- one Ne atom on free-standing monolayer h-BN with a six-atom hole (one ring) whose 6 rim atoms each carry one H, activated complex for permeation: r2SCAN+rVV10 (remark: within the noise) imaginary wavenumber along the reaction path (frozen sheet) 72 cm⁻¹
- one CH4 molecule on free-standing monolayer h-BN with a triangular nine-atom hole (six B and three N) whose 9 rim atoms each carry one H, activated complex for permeation: r2SCAN+rVV10 imaginary wavenumber along the reaction path (frozen sheet) 143 cm⁻¹